DFT results

formula & system & theory & remark & ΔE‡ relative to the separated reactants [eV] & surface reaction barrier starting from the adsorbed state [eV] & ΔE$_{TS}$ = E$_{TS}$(with inhibitor) − E$_{TS}$(without inhibitor), best site on each surface [eV] & ΔE, separated reactants → adsorbed products [eV] \\
\hline
clean Ru(0001) & reaction HfCp(NMe2)3 → C11H22HfN3* + H* (by C-H scission; HfCp(NMe2)3 = (cyclopentadienyl)tris(dimethylamido)hafnium) at a full inhibitor layer of diethyl sulfide (bound by Et2S → C2H5S* + C2H5*; 2.5 per nm²), less one molecule per cell,, 1.57 nm² periodic slab model & rev-vdW-DF2//r²SCAN+rVV10 & not checked against measurements & -0.72 & 0.76 & 1.61 & -1.43 \\